According to r2SCAN+rVV10, a free-standing (100) film of 6 cation layers cut from non-polar orthorhombic (Pbcn) Hf0.5Zr0.5O2 (indexed on a 4.9 × 5.7 × 5.2 Å cell, Hf and Zr in alternate planes, with 1 × (O replaced by 2 F) on each face per 30 Å² cell) (remark: not checked against measurements) has a change from the bulk in the spacing between cation layers 1 and 2 (counted from the surface, mean of both faces) of -0.1 %, a change from the bulk in the spacing between cation layers 2 and 3 (counted from the surface, mean of both faces) of 0.2 % and a change from the bulk in the spacing between cation layers 3 and 4 (counted from the surface, mean of both faces) of -0.2 %.